We ran optB88-vdW//r2SCAN+rVV10 on the reaction Y(MeCp)3 → C18H20Y* + H* (by C-H scission, on the surface's metal atoms; Y(MeCp)3 = tris(methylcyclopentadienyl)yttrium) on bare TiN(100) slab (simulation cell cross-section 1.16 nm²) (remark: not checked against measurements) and found that its ΔE_rxn (separated reactants → adsorbed products) is -1.23 eV.